Calculated properties

crystal, space group, case, theory, remark, result
single Ru adatom at a square-microfaceted A step of Ru(0001) whose edge has Ge in every third site, -, -, transition-state theory on PBEsol, "the same calculation in r2SCAN+rVV10 missed its lab check on barriers; functionals disagree on its spin; the added element's arrangement is assumed; the prefactor is assumed, and may be tenfold off", rate per path of descending the step by exchange (25 °C) 410000 s⁻¹; rate per path of descending the step by exchange (100 °C) 9.9e+06 s⁻¹; rate per path of descending the step by exchange (250 °C) 3.8e+08 s⁻¹; rate per path of descending the step by exchange (400 °C) 2.8e+09 s⁻¹
C2H6 adsorbed on Al-terminated θ-CuAl2(001), -, -, detailed balance with unit sticking on optB88-vdW//rev-vdW-DF2, the same calculation in rev-vdW-DF2 missed its lab check on binding energies, log10 of the desorption rate constant in s⁻¹ (200 °C) 11.3; log10 of the desorption rate constant in s⁻¹ (300 °C) 11.6; log10 of the desorption rate constant in s⁻¹ (400 °C) 11.8
(0001) surface of β-Si₃N₄ with 6.0 OH and 6.0 NH groups per square nanometre, -, "ethanol adsorbed, 1.50 nm² surface unit cell", HSE06-D3(BJ)//r2SCAN+rVV10, not checked against measurements; the slab has a lower form, molecular adsorption energy (negative if bound) -0.74 eV
silicon (001) with a three-layer germanium overlayer and a clean (2×1) surface, -, "reaction BH3(g) → BH2* + H* (dissociative adsorption) at the two atoms of one dimer (bare Ge and bare Ge), surface cell area 2.36 nm²", r2SCAN+rVV10, this method missed its lab check on barriers, activation barrier (from the adsorbed state) 0.13 eV; transition-state energy (relative to the separated reactants) -1.31 eV; reverse barrier 0.14 eV
"gallium- and yttrium-codoped wurtzite AlN, with 4.17% and 4.17% of cation sites occupied, respectively", -, "unstressed, disorder represented by a single Al₄₄Ga₂Y₂N₄₈ quasirandom cell", HSE06, the same calculation in r2SCAN+rVV10 missed its lab check, electromechanical coupling kt² 7.6 %
Cu, Fm-3m, "C-H pair (interstitial C and interstitial H), 108-site supercell, 2.73 Å apart, sharing 2 host neighbours, C beside 6 Cu, H beside 6 Cu", r2SCAN, -, change in the relaxation volume on pairing 0.1 Å³; largest displacement of a host atom 0.14 Å; Bader charge of C -0.94 e; shortest C-Cu distance 1.89 Å; Bader charge of H -0.28 e; shortest H-Cu distance 1.75 Å
gas-phase dissociation RhCp(C2H4)⁺ → Rh(C2H4) + Cp⁺, -, -, ωB97M-V//ωB97X-D3(BJ), not checked against measurements, dissociation energy at 0 K 4.85 eV
gas-phase dissociative ionization e⁻ + ZrCl(OEt) → ZrCl + OEt⁺ (rearranged) + 2 e⁻, -, -, ωB97M-V//ωB97X-D3(BJ), not checked against measurements; a ground state's spin is unsure, thermochemical threshold energy at 0 K 11.44 eV
ZnEt2 adsorbed on a free monolayer of WS2, -, "coverage 0.72 per nm², intact", r2SCAN+rVV10, -, deformation energy of the surface 0.00 eV; deformation energy of the adsorbate 0.01 eV; interaction energy of the deformed adsorbate and surface -0.51 eV; nonlocal dispersion term of the adsorption energy -0.37 eV
"cerium-doped tetragonal-phase ZrO₂ (P42/nmc), doping level 6.25% of cation sites", -, "-2% biaxial strain relative to the polar phase's (001) plane, lowest-energy orientation for this phase, one Zr₃₀Ce₂O₆₄ SQS cell", r2SCAN+rVV10, -, volume per cation site 33.24 Å³; mean in-plane stress (positive if tensile) -7.2 GPa
(111) surface of silicon with every outermost atom terminated by a single hydrogen atom, -, "etch step (*Si)SiHF2 + H2O(g) → *SiH + SiHF2(OH)(g) (H2O breaking the last Si-Si back bond), 1.15 nm² supercell", r2SCAN+rVV10, not checked against measurements, "adsorption energy before reaction (negative if bound) -0.23 eV; reaction energy (from the separated reactants to the separated products) -1.02 eV; reaction energy (from the separated reactants to the adsorbed products, before desorption) -1.18 eV; desorption energy of the gaseous product 0.16 eV"
a 3-atom Rh cluster on bare rutile TiO2(110), -, "lowest form found, unreacted with the surface", PBEsol, the same calculation in r2SCAN+rVV10 missed its lab check; depends on the slab's thickness, binding energy per atom against isolated adatoms (positive if bound) 0.88 eV; energy to detach one atom as an isolated adatom 0.98 eV; energy per atom relative to the bulk metal 2.60 eV; binding energy per atom against free atoms (positive if bound) 4.07 eV
orthorhombic Rh₂Si, "Pnma, No. 62", N in an interstitial position, r2SCAN, not checked against measurements, "formation energy relative to that of N's most stable site (extreme Rh-rich limit, where a native defect costs no energy) 1.30 eV; formation energy relative to that of N's most stable site (extreme Si-rich limit, where a native defect costs no energy) 0.20 eV; formation energy relative to that of N's most stable site (chemical potentials midway between their two extremes) 0.00 eV"
organosilicate glass (SiCOH) with one methyl group to each Si (modelled as Si22C22O33H66), -, "one N2 molecule, at one cell's lowest site, centred 2.64 Å from the nearest atom of the undisturbed glass, closest contact N to H 2.56 Å", r2SCAN on r2SCAN+rVV10 geometries, not checked against measurements; the glass is a bond-switching model, "solution energy (from the free gas, negative if bound) -0.01 eV"
gas-phase reaction Rh(thd)(CO)2 + H2 → RhH(CO)2 + Hthd, -, "thd: 2,2,6,6-tetramethyl-3,5-heptanedionato", ωB97M-V, -, magnitude of the transition state's imaginary frequency 428 cm-1; H-H distance in the transition state (breaking bond) 0.880 Å; Rh-O distance in the transition state (breaking bond) 2.969 Å; O-H distance in the transition state (forming bond) 1.491 Å; Rh-H distance in the transition state (forming bond) 1.744 Å
gaseous SeHEt, -, name: ethylhydridoselenium, PBE0-D3(BJ)//ωB97X-D3(BJ), -, vertical ionization energy 8.74 eV
low quartz (silica), -, "native Si interstitial, total magnetization (μB): 0 for q = +4, 1 for q = +3, metastable minimum for q = +3", DD-r2SCAN, "one charge is never the lowest (negative U); an unsure charge correction; the carrier changes its orbital on the way; one vibration describes it poorly; from an extrapolated curve; such barriers missed their lab check, and real ones can be far lower", Marcus capture barrier (electron capture at charge +4) 0.27 eV; Marcus capture barrier (hole capture at charge +3) 0.06 eV
"amorphous-phase Al₂O₃, θ(F) = 7.2 nm⁻²", -, "reaction Al* + 3 F* + 2 HBr(g) → Al vacancy + AlFBr2(g) + 2 HF(g) at a top Al atom (originally bonded to 2 O and 2 F), surface unit cell of 1.11 nm²", r2SCAN+rVV10, "this method missed its lab check on which materials etch; one patch of a glass that a learned potential made; the surface is metastable, as it has a lower form", overall reaction energy per atom removed 3.76 eV
Er-for-Hf substitution at the (010)-plane 180° ferroelectric domain wall in o-phase (Pca2_1) Hf₀.₅Zr₀.₅O₂, -, "X2^- mode changes sign across the DW, polar layers unshifted (locally Pbca), [001] layered cation ordering, q = -1, site (0, 0, 0) in the nonpolar reference cell, 1 defect/53 Å² of DW", PBEsol on r2SCAN+rVV10 geometries, "not checked against measurements; uncorrected for its images' field, which can attract the wall", binding energy to the wall (positive if they attract) 0.039 eV; size of its energy difference between the two domains 0.000 eV
an isolated pair of neutral Zn and Ag atoms, -, "lowest electronic state found, positive if the Ag end is positive", scalar-relativistic r2SCAN, -, dipole moment (0.3 Å apart) -0.16 D; dipole moment (0.35 Å apart) -0.17 D; dipole moment (0.4 Å apart) 0.39 D; dipole moment (0.45 Å apart) 2.57 D; dipole moment (0.5 Å apart) -0.91 D; dipole moment (0.6 Å apart) -1.30 D
a free-standing (0001) film of 2 cation layers cut from wurtzite (P63mc) AlN, -, "bare, faces named by its polarization as cut", r2SCAN+rVV10, "this method missed its lab check; the film left that phase as it relaxed, and what it became depends on the search", change from the bulk in the spacing between cation layers 1 and 2 (counted from the polarization's positive face) -17.8 %
cubic Ir (iridium), "Fm-3m, No. 225", "isolated 1.33 nm thick (111) slab, conduction along [1-21] at 300 K, 6 atomic planes thick", RPBE on rescaled r2SCAN geometries, not checked against measurements, ballistic conductance per width (Fermi level shifted by -0.2 eV) 30.8 G₀/nm; ballistic conductance per width (Fermi level shifted by -0.1 eV) 30.7 G₀/nm; ballistic conductance per width (Fermi level shifted by +0.1 eV) 30.0 G₀/nm; ballistic conductance per width (Fermi level shifted by +0.2 eV) 27.8 G₀/nm
amorphous WO₃ with 4.1 × 10¹⁴ OH/cm² (model of W native oxide), -, "MoO2Cl2 adsorbed on a full inhibitor layer of acetic acid (bound by AcOH + OH* → C2H3O2* + H2O; 3.4 per nm²), less one molecule per cell,, 1.46 nm² surface unit cell", ωB97M-V//r2SCAN+rVV10, not checked against measurements; one patch of a glass that a learned potential made, molecular adsorption energy (negative if bound) -0.85 eV
free pair of neutral xenon and lead atoms, -, "lowest electronic state found, unrestricted calculation", scalar-relativistic CCSD(T), unlike r2SCAN's, net number of unpaired spins (0.6 Å apart) 2; net number of unpaired spins (0.7 Å apart) 2